DFT results

Within PBE0-D3(BJ)/SMD//B3LYP-D4, Ge–O bond cleavage in Ge(OGeH$_{3}$)$_{2}$(OH)-OGeH$_{3}$ (a cluster model of GeO$_{2}$) by HF in aqueous solution (plus 3 explicit H2O, etchant conc. 1 M, proceeding associatively) (remark: this method missed its lab check; the change with temperature is unreliable) is found to have a log10(k$_{Eyring}$/s⁻¹) per bond at 80 °C with 1 mol/L etchant of 4.3.

the cleavage of the Si-C bond of Si(OH)$_{3}$-C$_{6}$H$_{5}$ by water in aqueous solution, with Si(OH)$_{3}$-C$_{6}$H$_{5}$ as a cluster model of a low-k film as made or after a plasma (+3 explicit H2O, pure H2O, direct, no adduct) was studied in ωB97M-V/C-PCM//B3LYP-D4 (remark: this method missed its lab check; the change with temperature is unreliable), where its log10 k (Eyring, per bond, k in s⁻¹, 80 °C, pure water) equals -14.0 and its log10 k (Eyring, per bond, k in s⁻¹, 160 °C, pure water) equals -10.8.